rhombohedral MgSnO3 in R32 was studied in r2SCAN+D3(BJ), where its calculated electronic band gap equals 3.1 eV. When MgSnO3 (phase not stated) is measured, the optical gap is 3.38 eV (film, direct allowed, spray-deposited from 1:1 Mg:Sn solution, annealed at 500 C, Tauc plot).
Within DFT-LDA, the trigonal AgInS2 (11-20) surface in P3m1 (8.2 Å thick layer) is found to have a calculated electronic band gap of 0.8 eV. Experiment gives bulk AgInS2 (phase not stated) a band gap of 1.87 eV (approximate).